Task: estimate the vdW-DF result for Fe2Pd3Ni3 [Pmmm] (-3% biaxial strain in the (001) plane, other dimensions held).
Answer: DOS within ~0.2 eV of EF 0.771 states/eV per atom, electron spin polarization in an energy window around EF -62.55 % and maximum site-projected spin moment 3.048 Bohr magnetons

Task: estimate the PET-MAD-S 1.6 (machine-learned potential) result for Mg2Cd2S2TeSe [P4/mmm].
Answer: V/N 22 Å3/atom

Task: estimate the HSE06 result for the chromium nickel telluride CrNi3Te4 [R3m] (all spins aligned parallel).
Answer: net magnetic moment μ 0.1 μ_B/atom

Q: What does HSE06 give for intermetallic Nb6AlGa [Pm-3]?
A: The ΔEf is -0.3 eV per atom.

Q: What does HSE06+D3 give for magnesium metagermanate [P2_1/m] (-1.5% [010] uniaxial strain)?
A: The maximum distance from Ge to its first-shell neighbors is 1.767 Å and the mean strain normal to the load axis is 0.229 %.

Q: What does r2SCAN give for the calcium zirconium bismuth oxide Ca2ZrBiO6 [P2_1/c] (lattice fixed to that of Sr2ZrBiO6)?
A: The calculated band gap Eg is 0.0 eV.

Q: What does PBEsol give for cadmium hafnate [R-3] (lattice fixed to that of CaHfO3)?
A: The conduction-band effective mass is 0.39 m0.

Task: estimate the r2SCAN result for the lanthanum palladium platinum silicide La4PdPt3Si4 [Cc].
Answer: ΔEf -1.2 eV per atom